r2SCAN on HSE06 geometries run on wurtzite ZnO (P63mc), S on O's site next to a vacancy of O, charge +1, spin 1/2, about Cs symmetry, nucleus: Zn with 3 O at 1.91 to 1.94 Å, 3.51 Å from the atom with the most spin (remark: this charge is never the stable one) finished: ⁶⁷Zn electric quadrupole coupling e²qQ/h = 52.3 MHz, spin-up minus spin-down electron count in the atom's Voronoi cell = 0.065 electrons
DFT-HSE06 run on w-AlN, germanium–zinc defect pair (Ge_{Al}–Zn_{Al}), charge +1, spin 1/2, about C1 symmetry, nucleus: Zn with 4 N at 1.95 to 2.22 Å, part of the defect, 2.22 Å from the atom with the most spin finished: ⁶⁷Zn electric quadrupole coupling e²qQ/h = 52.1 MHz, asymmetry parameter of the electric-field-gradient (EFG) tensor = 0.19, spin-up minus spin-down electron count in the atom's Voronoi cell = 0.047 electrons, l = 0 projected spin population in the atom's PAW sphere = -0.012 electrons, net p-electron spin within the atom's projector augmented-wave sphere = 0.017 electrons, Nd↑ − Nd↓ in the atom's PAW sphere = 0.044 electrons
r2SCAN on HSE06 geometries run on rutile O2Sn, zinc-on-tin substitution (Zn_{Sn}), charge +2, spin 2, about C2v symmetry, nucleus: Zn with 4 O at 1.93 to 2.08 Å, part of the defect, 2.33 Å from the atom with the most spin (remark: a lower, rearranged state exists) finished: ⁶⁷Zn electric quadrupole coupling e²qQ/h = -23.2 MHz, spin-up minus spin-down electron count in the atom's Voronoi cell = 0.042 electrons